According to dielectric-dependent range-separated hybrid r2SCAN, an adatom of S on the S face on free-standing monolayer WSSe (Janus 2H) (remark: such values missed their lab check) has an acceptor ionization energy (0/−) of 2.77 eV, a (0/−) defect level below the bottom of the conduction band of -0.01 eV and a CTL (0/-1) w.r.t. vacuum of -3.34 eV.
According to hybrid DFT (HSE06), phosphorus atom replacing tellurium in a free-standing GaTe monolayer (remark: such values missed their lab check) has a (+/0) defect level above the top of the valence band of -0.08 eV, a donor ionization energy (+/0) of 2.26 eV, a CTL (+1/0) w.r.t. vacuum of -5.81 eV, an acceptor ionization energy (0/−) of 0.86 eV, a (0/−) defect level below the bottom of the conduction band of 1.31 eV and a CTL (0/-1) w.r.t. vacuum of -4.87 eV.
According to r2SCAN+rVV10 with HSE06 band edges, silicon at an interstitial site (Si_i) in h-BN (remark: a lower state may be missing; an unsure finite-size correction; the host's gap may be too narrow) has a (2+/+) defect level above the top of the valence band of 2.28 eV and a (2+/+) defect level below the bottom of the conduction band of 3.24 eV.
According to rev-vdW-DF2, isolated Hf adatom on an unsupported 1T-PtSe2 monolayer (remark: an unsure charge correction; such values missed their lab check) has a (2+/+) defect level above the top of the valence band of -0.66 eV, a (2+/+) defect level below the bottom of the conduction band of 1.97 eV and a CTL (+2/+1) w.r.t. vacuum of -6.52 eV.
At the hybrid DFT (HSE06) level, a substitutional ruthenium impurity at the germanium site (Ru_Ge) in rutile GeO2 (space group #136) (most stable geometry for each charge state) (remark: not checked against measurements) shows a (+/0) defect level above the top of the valence band of 0.88 eV, a pressure coefficient of ε(+1/0) − EV of -2 meV/GPa and a d[EC − ε(+1/0)]/dP of 55 meV/GPa.
At the hybrid DFT (HSE06) level, a substitutional chlorine impurity at the oxygen site (Cl_O) in yttrium aluminum garnet (Y3Al5O12) (remark: a lower state may be missing; a charge may not be stable; the host's gap may be too narrow; this method missed its lab check) shows a (+/0) defect level above the top of the valence band of 5.95 eV and a donor ionization energy (+/0) of 0.35 eV.
At the DFT (r2SCAN) level, hydrogen at an interstitial site (H_i) in beta-Si3N4 (total magnetization (μB): 0 for q = +1, 1 for q = 0, metastable minimum for q = +1) (remark: one charge is never the lowest (negative U); this method missed its lab check) shows a (+/0) defect level above the top of the valence band of 2.80 eV and a donor ionization energy (+/0) of 2.19 eV.
At the rev-vdW-DF2 level, 2N_S (adjacent sites, opposite S planes) in freestanding 1L 2H-WS2 (remark: such values missed their lab check) shows an acceptor ionization energy (0/−) of 1.06 eV, a (0/−) defect level below the bottom of the conduction band of 0.80 eV, a CTL (0/-1) w.r.t. vacuum of -4.87 eV, a (−/2−) defect level above the top of the valence band of 1.77 eV, a (−/2−) defect level below the bottom of the conduction band of 0.10 eV and a CTL (-1/-2) w.r.t. vacuum of -4.16 eV.
At the DD-RSH-CAM level, nitrogen at an interstitial site (N_i) in ordered Ge0.25Si0.75 (space group #115) (alloy with ordered site occupancies) (remark: a lower state may be missing; a charge may not be stable; this method missed its lab check) shows a (+/0) defect level above the top of the valence band of 0.09 eV, a donor ionization energy (+/0) of 0.81 eV, an acceptor ionization energy (0/−) of 0.79 eV and a (0/−) defect level below the bottom of the conduction band of 0.10 eV.
At the r2SCAN with HSE06 band edges level, nickel at an interstitial site (Ni_i) in t-ZrO2 (remark: a lower state may be missing; less sure for a partly filled d or f shell; the host's gap may be too narrow) shows a (2+/+) defect level above the top of the valence band of 3.47 eV, a (2+/+) defect level below the bottom of the conduction band of 2.24 eV, a (+/0) defect level above the top of the valence band of 4.29 eV and a donor ionization energy (+/0) of 1.42 eV.
At the hybrid DFT (HSE06) level, N_O in low-density a-InGaZnO4 (5.24 g/cm³) (O site with Ga–O = 1.87 Å and In–O = 2.11, 2.15 Å before defect formation) (remark: a learned potential made the glass; not checked against measurements, and a related check on crystals missed; one site in one model) shows a (+/−) defect level above the top of the valence band of 1.38 eV.
At the r2SCAN with HSE06 band edges level, F on O's site in Si2ON2 (space group Cmc21) (remark: the carriers may be the host's own; the host's gap may be too narrow; the carriers probably lie mostly on the host's atoms; this method missed its lab check) shows a (+/−) defect level above the top of the valence band of 3.86 eV and a (+/−) defect level below the bottom of the conduction band of 2.75 eV.
At the hybrid DFT (HSE06) level, a substitutional magnesium impurity at the gallium site (Mg_Ga) in ordered Ga0.125Al0.875N (space group #8) (alloy with ordered site occupancies) (remark: the host's gap may be too narrow; not checked against measurements) shows an acceptor ionization energy (0/−) of 0.64 eV and a (0/−) defect level below the bottom of the conduction band of 4.59 eV.
At the r2SCAN with HSE06 band edges + a polaron self-interaction correction level, Hf on Ta's site in ferroelectric LiTaO3 (space group R3c) (remark: spin-orbit coupling matters here, and is left out; less sure for a partly filled d or f shell; the host's gap is unsure; this method missed its lab check) shows an acceptor ionization energy (0/−) of 1.08 eV and a (0/−) defect level below the bottom of the conduction band of 4.35 eV.
According to r2SCAN with HSE06 band edges, interstitial Ru in monoclinic HfO2 (space group P21/c) (remark: a lower state may be missing; less sure for a partly filled d or f shell; the host's gap may be too narrow) has a (2+/+) defect level above the top of the valence band of 2.64 eV, a (2+/+) defect level below the bottom of the conduction band of 3.04 eV, a (+/0) defect level above the top of the valence band of 3.73 eV, a donor ionization energy (+/0) of 1.96 eV, a (0/2−) defect level above the top of the valence band of 4.70 eV and a (0/2−) defect level below the bottom of the conduction band of 0.98 eV.
According to DD-RSH-CAM, a substitutional silicon impurity at the tellurium site (Si_Te) in ZnTe (remark: spin-orbit coupling matters here, and is left out) has an acceptor ionization energy (0/−) of 0.70 eV, a (0/−) defect level below the bottom of the conduction band of 2.10 eV, a (−/2−) defect level above the top of the valence band of 1.40 eV and a (−/2−) defect level below the bottom of the conduction band of 1.41 eV.
At the DD-r2SCAN level, the hydrogen-nitrogen pair (H_i–N_O) in bixbyite Y2O3 (most stable geometry for each charge state) (remark: the pair may not be bound; not checked against measurements) shows a (3+/0) defect level above the top of the valence band of 1.86 eV, a pressure coefficient of ε(+3/0) − EV of -13 meV/GPa and a d[EC − ε(+3/0)]/dP of 42 meV/GPa.
According to r2SCAN+rVV10, the K adatom defect in free-standing monolayer GaS (remark: a carrier spreads over the cell; such values missed their lab check) has a (+/0) defect level above the top of the valence band of 2.41 eV, a donor ionization energy (+/0) of 0.40 eV, a CTL (+1/0) w.r.t. vacuum of -4.09 eV, an acceptor ionization energy (0/−) of 2.71 eV, a (0/−) defect level below the bottom of the conduction band of 0.09 eV and a CTL (0/-1) w.r.t. vacuum of -3.78 eV.
At the DD-RSH-CAM level, boron at an interstitial site (B_i) in wurtzite BeO (remark: a lower state may be missing; the guest may have taken a host atom's site; the host's gap may be too wide; this method missed its lab check) shows a (3+/+) defect level above the top of the valence band of 6.05 eV and a (3+/+) defect level below the bottom of the conduction band of 5.62 eV.
At the hybrid DFT (HSE06) level, La on Hf's site in HfZrO4 (space group P21) (an ordered alloy) (remark: less sure for a partly filled d or f shell; the host's gap may be too narrow; not checked against measurements) shows a (+/−) defect level above the top of the valence band of 0.95 eV and a (+/−) defect level below the bottom of the conduction band of 4.79 eV.
At the r2SCAN with HSE06 band edges level, substitutional palladium (Pd_C) in diamond (C) (remark: less sure for a partly filled d or f shell; an unsure finite-size correction; the host's gap may be too narrow) shows a (2+/+) defect level above the top of the valence band of 1.19 eV and a (2+/+) defect level below the bottom of the conduction band of 4.11 eV.
At the hybrid DFT (HSE06) level, Cu on Si's site in zinc-blende SiGe (space group F-43m) (an ordered alloy, in its lowest form at each charge) (remark: the spin is unsure; not checked against measurements) shows a (−/2−) defect level above the top of the valence band of 0.71 eV, a pressure coefficient of ε(-1/-2) − EV of 10 meV/GPa and a d[EC − ε(-1/-2)]/dP of -27 meV/GPa.
According to r2SCAN with HSE06 band edges, cobalt at an interstitial site (Co_i) in 4H-SiC (remark: a lower state may be missing; less sure for a partly filled d or f shell; the host's gap may be too narrow) has a (2+/+) defect level above the top of the valence band of 0.33 eV and a (2+/+) defect level below the bottom of the conduction band of 2.81 eV.
At the HSE06 + a hydrogenic model with r2SCAN's band mass level, a substitutional arsenic impurity at the oxygen site (As_O) in tetragonal SnO (remark: an unsure finite-size correction; may be too deep; this method missed its lab check) shows an acceptor ionization energy (0/−) of 0.11 eV and a (0/−) defect level below the bottom of the conduction band of 0.23 eV.